DFT results

At the r²SCAN on HSE06 geometries level, a substitutional Al impurity at the Zn site adjacent to an O interstitial in InGaZnO4 (space group P2/m) (Ga and Zn ordered in rows, charge 0, spin 1/2, about C1 symmetry, nucleus: Ga with 4 O at 1.82 to 1.91 Å, 3.43 Å from the atom with the most spin) (remark: this charge is never the stable one) shows a quadrupole coupling eQVzz/h of ⁶⁹Ga of -30.6 MHz and a net spin on the atom (in its Voronoi cell) of -0.001 electrons.
At the ωB97M-V//r²SCAN+rVV10 level, the reaction O-H* + Mo(cht)(CO)3 → O-Mo(CO)3(cht·H)* (Mo(cht)(CO)3 = tricarbonyl(cycloheptatriene)molybdenum) at a full inhibitor layer of trimethoxy(propyl)silane (bound by Si(nPr)(OMe)3 + H* → SiC5H13O2* + CH4O; 2.8 per nm²), less one molecule per cell, on amorphous SiO2 with 4.1 OH per 100 Å² of surface (supercell area of 1.45 nm²) (remark: not checked against measurements; an unconfirmed saddle; one patch of a glass that a learned potential made; the slab has a lower form) shows a transition-state energy (relative to the separated reactants) of 0.49 eV, an activation barrier (from the adsorbed state) of 1.52 eV and a shift of the transition-state energy by the inhibitor (inhibited less uninhibited surface, each at its best site) of 0.46 eV.